DFT results

Compound & Space group & Functional & Bulk modulus B$_{0}$ [GPa] \\
\hline
AsS$_{3}$Sr & P2$_{1}$/c & r2SCAN+rVV10 & 33 \\
Ni5(PO4)2(P2O7)2 & P21/c & r2SCAN+U & 64 \\